We ran r²SCAN on Sr on Hf's site next to interstitial F in monoclinic HfO2 [P21/c] (in its lowest form at each charge) (remark: not checked against measurements) and found that its lowest principal value of the elastic dipole tensor for q = -3, EF = E_VBM (positive = expansive) is 18.9 eV, its elastic dipole tensor, middle principal component, q = -3, EF at VBM, positive if the defect expands the lattice is 21.6 eV and its P_max(q = -3, EF = E_VBM), largest eigenvalue of the elastic dipole tensor (positive = expansion) is 31.3 eV.
When Ga on Al's site next to Si on Al's site in alpha-Al2O3 [R-3c] (in its lowest form at each charge) is calculated with HSE06 (remark: not checked against measurements), the lowest principal value of the elastic dipole tensor for q = +1, EF = E_VBM (positive = expansive) is -2.6 eV, the elastic dipole tensor, middle principal component, q = +1, EF at VBM, positive if the defect expands the lattice is -1.9 eV and the P_max(q = +1, EF = E_VBM), largest eigenvalue of the elastic dipole tensor (positive = expansion) is 5.6 eV.
When the Mg-N pair (Mg_Si–N_C) in 4H-silicon carbide [P63mc] (charge-state-specific ground-state geometry) is calculated with r²SCAN (remark: not checked against measurements), the lowest principal value of the elastic dipole tensor for q = -1, EF = E_VBM (positive = expansive) is 5.0 eV, the elastic dipole tensor, middle principal component, q = -1, EF at VBM, positive if the defect expands the lattice is 5.8 eV and the P_max(q = -1, EF = E_VBM), largest eigenvalue of the elastic dipole tensor (positive = expansion) is 7.7 eV.
We ran HSE06 on the Be-Mn pair (Be_Ga–Mn_Ga) in gallium nitride (GaN) (charge-state-specific ground-state geometry) (remark: not checked against measurements) and found that its lowest principal value of the elastic dipole tensor for q = -1, EF = E_VBM (positive = expansive) is -9.5 eV, its elastic dipole tensor, middle principal component, q = -1, EF at VBM, positive if the defect expands the lattice is -6.6 eV and its P_max(q = -1, EF = E_VBM), largest eigenvalue of the elastic dipole tensor (positive = expansion) is -4.8 eV.